Computed values

ordered Mg₀.₅Zn₀.₅O [R-3m, No. 166] / r²SCAN / formation energy: -2.25 eV/atom
ZrF2 [P63/mmc] / HSE06+D3 / calculated band gap: 2.45 eV
pyrochlore Gd₂Mn₂O₇ / r²SCAN / bulk modulus: 207 GPa
MgCd3Sb8 [C222], temperature: 300 / r²SCAN+rVV10 / lattice thermal conductivity along c at 300 K by the Boltzmann equation in r2SCAN: 1.88 W/(m K)
O₈Sn₃Zr [P2/m, No. 10] / r²SCAN / density: 6.47 g/cm³ / energy above competing phases: 20 meV/atom / cohesive energy: 5.50 eV/atom
AgCu₂In₃Mg₈ [P4/mmm, No. 123] / r²SCAN / density: 4.62 g/cm³ / cohesive energy: 2.35 eV/atom / states at Fermi level: 0.339 per eV per atom
B₂CPmPt₂ [P4/mmm, No. 123] / r²SCAN (remark: 4f moments left out) / magnetic moment: 0.00 μB/atom
Mn₈N₉Ni₂ [Cmmm, No. 65] / r²SCAN / volume: 9.3 Å³/atom
Sc8O7N [Fm-3m], (211) surface / r²SCAN / surface energy: 1.41 J/m2
O₅SiV₂ [Fddd, No. 70] / r²SCAN+U (remark: without scattering by spins) / lattice thermal conductivity along a at 300 K by the Boltzmann equation in r2SCAN+U: 16.96 W/(m K) / lattice thermal conductivity along b at 300 K by the Boltzmann equation in r2SCAN+U: 15.78 W/(m K) / lattice thermal conductivity along c at 300 K by the Boltzmann equation in r2SCAN+U: 6.87 W/(m K) / lattice thermal conductivity in its best direction at 300 K by the Boltzmann equation in r2SCAN+U: 16.96 W/(m K) / mean lattice thermal conductivity with one isotope of each element at 300 K by the Boltzmann equation in r2SCAN+U: 13.22 W/(m K)
Sc2GeSe2 [P4/nmm] / r²SCAN / bulk modulus: 71 GPa
La2IrSi3 [P6/mmm] / r²SCAN / resistivity at 300 K: 40.4 μΩ cm
Hf3B2C2 [R-3m] / r²SCAN / phonon-limited resistivity at 300 K along the best direction in r2SCAN: 12.72 μΩ cm / ratio of the highest to the lowest resistivity by direction in r2SCAN: 1.11 / phonon-limited resistivity at 77 K by Ziman's formula in r2SCAN: 1.11 μΩ cm / rise of the phonon-limited resistivity with temperature at 300 K: 0.503 % per K / Drude lifetime of the electrons at 300 K in r2SCAN: 20.1 fs / plasma energy in r2SCAN: 4.23 eV
O₆Te₂Zr [P2₁/c, No. 14] / r²SCAN+rVV10 / density: 4.88 g/cm³ / energy above competing phases: 43 meV/atom / cohesive energy: 5.10 eV/atom
As₄Ba₂Cd₃Mg [P-4m2, No. 115], carriers: both / HSE / least vertical distance from the electrons' band to the next, near its edge, in HSE06, up to 5 eV: 0.05 eV / hole mass in HSE06, in the lightest direction: 0.09 mₑ / hole mass in HSE06, in the heaviest direction: 1.25 mₑ / assured density-of-states mass of the holes in HSE06: 0.51 mₑ / complexity factor of the holes in HSE06: 3.2 / assured complexity factor of the holes in HSE06: 3.2
Ho2AgIn3 [P3m1] / r²SCAN / spin polarisation of the current, negative for the minority spin: 0.00 % / lowest plasma frequency of any direction: 1.60 eV / highest plasma frequency of any direction: 2.67 eV / resistivity times mean free path: 50.4 10⁻¹⁶ Ω m² / resistivity times mean free path, along the best axis: 40.4 10⁻¹⁶ Ω m² / resistivity times mean free path, along the worst axis: 99.4 10⁻¹⁶ Ω m²